At the PET-OMat-S (machine-learned potential) level, Cd substituting for Ag in AgP3O8 (C2/m) (1 in 4) shows a substitution energy of -0.4 eV.
At the rVV10 level, Sc3Hf3MnTeSe (P-6) shows a formation energy of -0.6 eV per atom.
According to GGA-PBEsol, Zr3C2Sn (P63/mmc) has a density of states within about 0.4 eV of the Fermi level of 0.266 states/eV per atom.
At the GGA-PBEsol level, a (110)-oriented surface of CaAuInGa (Cmc2_1) (4.2 Å film) shows a surface energy of 1.0 J/m².
According to r²SCAN, BaPdSeS (P2_1/m) has a bulk modulus of 40 GPa.
According to GGA-PBEsol, OsTlO3 (R-3) has a volume of 16 Å³ per atom.
At the optB86b-vdW+U level, a Nb(Si) center in CuSiO3 (Pmma) (1 in 8) (remark: not the ground state) shows a net spin moment of the cell of 7 μB and a largest spin moment on one atom of 0.742 μB.
At the r2SCAN+D3(BJ) level, a freestanding sheet of GeGaSbSe (P3m1) (1 layer) shows a calculated smallest direct gap of 1.041 eV.
According to GGA-PBEsol, a (100)-oriented surface of Ta3Ni4 (I4/mmm) (7.8 Å film) has a density of states within about 0.2 eV of the Fermi level of 0.937 states/eV per atom.
According to HSE, a (100)-oriented surface of Cs2IrClBr5 (I4mm) (11.0 Å film) (remark: doubtful: it includes the strain energy of another functional's geometry) has a surface energy of 0.1 J/m².
At the r²SCAN level, a Hg(Al) center (site 1 of 3) in ordered In0.125Ga0.5Al0.375As (Pm) (1 in 6) shows a lattice constant a of 6.988 Å, a lattice constant b of 4.064 Å, a lattice constant c of 13.59 Å, a mean distance from the doped site to its 4 nearest neighbours of 2.594 Å and a change in volume per atom of 1.182 %.
At the r²SCAN level, TiAgAl2 (P4mm) shows a formation energy of -0.1 eV per atom.
At the HISS+SOC level, the (010) surface of LuMoO4Cl (P-1) (11.9 Å film) shows a calculated band gap of 4.7 eV.
According to PBEsol+SOC, a (100) film of Ir4Al (about 9 Å thick ({310} on the underlying cubic axes)) has a density of states within about 0.2 eV of the Fermi level of 0.926 states/eV per atom.
At the GGA-PBEsol level, Ta2TiMo5 (Fmmm) shows a volume of 16 Å³ per atom.
At the GGA-PBEsol level, ordered Cs0.25Rb0.25Li0.5Br (Imm2) shows a bulk modulus of 16 GPa.
At the PET-OMat-S (machine-learned potential) level, the (110) surface of Ag4Cu (P4/nmm) (8.1 Å film) shows a surface energy of 0.9 J/m².
According to rev-vdW-DF2+U, ScMnO3 (P21/c) (remark: not the ground state) has a largest spin moment on one atom of 3.838 μB. Experiment gives ScMnO3 (hexagonal YMnO3 type, P63cm) an ordered moment of 4 μB (for Mn, approximate, neutron diffraction).
At the r²SCAN level, a Cl(S) center in ordered Cd0.25Hg0.75S0.25Te0.75 (Amm2) (1 in 4) shows a lattice constant a of 4.552 Å, a lattice constant b of 9.194 Å, a lattice constant c of 12.93 Å, a mean distance from the doped site to its 4 nearest neighbours of 3.103 Å and a change in volume per atom of 2.855 %.
At the HSE12s level, the (11-20) surface of BaMgPdAl (R3m) (4.5 Å film) shows a calculated band gap of 0.0 eV.
According to HSE, a (100) slab of CeCoGeH (about 10 Å thick, with La for the outermost Ce) has a work function of 3.1 eV.
According to HSE, a (10-10)-oriented surface of Co2Ni2Cu (P-3m1) (4.3 Å film) (remark: doubtful: it includes the strain energy of another functional's geometry) has a surface energy of 1.9 J/m².
At the MVS level, AuCu3-type YbIn3 shows a density of states within about 0.2 eV of the Fermi level of 0.320 states/eV per atom and a mean Fermi velocity of 10.95 10⁵ m/s.
At the r²SCAN level, a neutral Se vacancy in Y8As4PSe3 (R-3m) (32-atom cell) shows a mean outward shift of the defect site's first shell of neighbours of -0.021 Å and a largest shift of a host atom of 0.040 Å.
According to HSEsol+SOC, a Ga(Zn) center in LaPt2Zn2 (I4/mmm) (25% Ga) has a density of states within about 0.4 eV of the Fermi level of 0.408 states/eV per atom.
According to rMS-RPBEl, TaMo3Se4Te4 (P1) has a density of states within about 0.4 eV of the Fermi level of 0.336 states/eV per atom.
At the GGA-PBEsol level, ordered In1.25Ga0.25Al0.5NP (Pm) shows a volume of 18 Å³ per atom.
According to HSE06+D3(BJ), a Cu(Nb) center in 1T-NbS2 (1 in 9) has a substitution energy of 3.8 eV.
According to GGA-PBEsol, ScU3Cu8Si8 (I4mm) has a volume of 15 Å³ per atom.
According to rev-vdW-DF2, LaRuPdSi2 (I-4m2) has a density of states within about 0.4 eV of the Fermi level of 0.554 states/eV per atom.
According to SCAN, In2Ga2Al2AsSb5 (P1) (remark: doubtful: it includes the strain energy of another functional's geometry) has a formation energy of -0.2 eV per atom.
According to r²SCAN, a Te(Mg) center in cubic Mg2Ge (1 in 32) has a calculated widest gap near the Fermi level of 0.439 eV and a calculated gap between filled and empty levels of 0.439 eV. Experiment gives undoped Mg2Ge (antifluorite, Fm-3m) a band gap of 0.54 eV (298 K, indirect).